DFT results

According to r²SCAN with HSE06 band edges, interstitial Se in LaSeF (P63/mmc) (remark: further charges may be stable) has a zero-phonon line for electron capture in charge state +2 of 1.98 eV, a Franck–Condon shift for electron capture at charge +2 of 1.51 eV, an avg. phonon energy (e⁻ capture at q = +2) of 16 meV, a lower bound on the electron–phonon coupling strength (Huang–Rhys S) for electron capture at defect charge +2 of 95.6 and a configuration-coordinate crossing-point barrier for electron capture by the +2 charge state of 0.04 eV.